Computed values

BiSbSe3 (Cm); r2SCAN+rVV10 (remark: doubtful: it includes the strain energy of another functional's geometry); ΔHf: -0.4 eV atom⁻¹
LaAuTi2O6 (P4/mmm); r2SCAN+D3(BJ); ΔHf: -2.9 eV atom⁻¹
LiGaS2 (R3m); DFT (PBEsol); ΔHf: -0.9 eV atom⁻¹
TiSnSi2O8 (Immm); DFT (PBE); ΔHf: -2.3 eV atom⁻¹
MgSiO3 (Cm); SevenNet-0 (machine-learned potential) (remark: doubtful: it relaxed to a cell whose proportions differ from the given one's by over 8%); ΔHf: -2.5 eV atom⁻¹; vs expt.: MgSiO3 (enstatite, Pbca): formation enthalpy = -1547.8 kJ/mol (298 K)
IrAl2 (I4/mmm); DFT (PBEsol); ΔHf: -0.7 eV atom⁻¹
Ba3SnTi2O9 (P4/mmm); DFT (PBE); ΔHf: -2.8 eV atom⁻¹
TiSn2SiO8 (P-1); BLYP (remark: doubtful: it includes the strain energy of another functional's geometry); ΔHf: -2.1 eV atom⁻¹
Ba2ScGaO4F2 (I4/mmm); DFT-LDA; ΔHf: -3.3 eV atom⁻¹
HfZr4N5 (I4/m); SCAN (remark: doubtful: it includes the strain energy of another functional's geometry); ΔHf: -2.0 eV atom⁻¹
SnPbSeTe (Pmm2); DFT (PBEsol); ΔHf: -0.4 eV atom⁻¹
Pb2CGe (R3m); r2SCAN+D3(BJ) (remark: doubtful: it includes the strain energy of another functional's geometry); ΔHf: 1.0 eV atom⁻¹
Pt2Ge (P6_3/mmc); revPBE (remark: doubtful: it includes the strain energy of another functional's geometry); ΔHf: -0.2 eV atom⁻¹
MgHfAgTl (F-43m); DFT (PBE); ΔHf: 0.0 eV atom⁻¹
Sc2GaAlS6 (Cm); DFT (PBEsol); ΔHf: -1.3 eV atom⁻¹
Co2Te3 (R-3); DFT-LDA (remark: doubtful); ΔHf: -0.1 eV atom⁻¹
PbSi7C8 (P3m1); DFT (PBE) (remark: doubtful: it includes the strain energy of another functional's geometry); ΔHf: 0.1 eV atom⁻¹
SnPbSiO6 (P2); DFT-LDA; ΔHf: -1.7 eV atom⁻¹
Au3In4 (I4/mmm); DFT (PBEsol); ΔHf: -0.1 eV atom⁻¹
luzonite-type In0.75Ga0.25As (P-43m); MACE-MPA-0 (machine-learned potential); ΔHf: -0.3 eV atom⁻¹
ordered Zr0.5Ti0.5Se2 (P2_1/m); MACE-MPA-0+D3(BJ) (machine-learned potential); ΔHf: -1.2 eV atom⁻¹
Sc2PtCdZn2 (Amm2); WC (remark: doubtful: it includes the strain energy of another functional's geometry); ΔHf: -0.6 eV atom⁻¹
GeO2 (P4_2/nmc); MACE-MPA-0 (machine-learned potential) (remark: doubtful: it includes the strain energy of another functional's geometry); ΔHf: -1.6 eV atom⁻¹; vs expt.: GeO2 (phase not stated): formation enthalpy = -580 kJ/mol (298 K)
MgLaLuS4 (I4mm); DFT (PBEsol); ΔHf: -1.7 eV atom⁻¹
ordered AlP0.4As0.6 (R3m); MACE-MPA-0+D3(BJ) (machine-learned potential); ΔHf: -0.5 eV atom⁻¹
Pt2PdNiSi4 (Pm); DFT (PBEsol) (remark: doubtful: it includes the strain energy of another functional's geometry); ΔHf: -0.7 eV atom⁻¹
GaBAsSb (R3m); DFT-LDA; ΔHf: 0.2 eV atom⁻¹
LaRh3Co3Sn4 (P-6m2); DFT (PBE); ΔHf: -0.3 eV atom⁻¹
ordered CdS0.2Te0.8 (R3m); MACE-MPA-0 (machine-learned potential); ΔHf: -0.5 eV atom⁻¹
PbZrSe3 (R3m); rev-vdW-DF2; ΔHf: -0.9 eV atom⁻¹
ordered KTa0.5Nb0.5O3 (Pm); DFT (PBEsol); ΔHf: -2.7 eV atom⁻¹
KAlHf2O6 (P4/mmm); DFT (PBEsol); ΔHf: -2.5 eV atom⁻¹